Calculated properties

According to PBEsol, MgCuP [No. 62] (+1% biaxial strain in the (100) plane) has a volume of 14.7 Å³/atom.
According to rev-vdW-DF2, BeIn2SiC2 [No. 187] has a volume of 16.3 Å³/atom.
At the PBE level, LuGaO3 [No. 194] (+0.75% shear strain between [0001] and [11-20]) shows a mean distance to the nearest neighbour of 2.010 Å, a shortest distance from O to its first shell of neighbours of 1.931 Å and a longest distance from O to its first shell of neighbours of 2.010 Å.
According to PBE+U, Na2MnZnF6 [No. 123] has a volume of 14.1 Å³/atom.
According to PBE, Ba2CaTi3O9 [No. 38] has a longest distance from O to its first shell of neighbours of 1.990 Å.
According to LDA, ordered MoSe0.75Te1.25 [No. 6] (-3% biaxial strain in the (001) plane) has a computed smallest direct gap of 0.723 eV.
According to PBEsol, Ag2F3 [No. 167] has a lattice constant a of 5.600 Å, a lattice constant c of 16.60 Å, a density of 6.028 g/cm³ and a mean distance to the nearest neighbour of 2.272 Å.
At the WC level, ordered Sc0.5In0.5N [No. 123] (+1% uniaxial strain along [110]) shows a mean electron effective mass of 0.10 m_e.
According to LAK, LaRu3Si2 [P6/mmm] (-0.8% biaxial strain in the (0001) plane) has a density of states within about 0.2 eV of the Fermi level of 0.810 states/eV per atom.
According to PBEsol, ordered SrHf0.5Ti0.5O3 [No. 87] (remark: doubtful) has a mean electron effective mass of 0.76 m_e.
According to MACE-MPA-0 (machine-learned potential), KScZr2O6 [No. 121] (remark: without LO-TO splitting) has a highest zone-center phonon frequency of 759 cm-1.
At the PBEsol level, HfSiSe (hafnium silicon selenide) [No. 129] shows a density of 8.994 g/cm³, a mean distance to the nearest neighbour of 2.659 Å, a lattice constant a of 3.574 Å, a lattice constant c of 8.256 Å and a mean distance from the Se site to its 5 nearest neighbours of 2.783 Å. As measured, it has a density of 8.65 g/cm³ (tetragonal, X-ray density) and a = 3.63, c = 8.32 Å (tetragonal).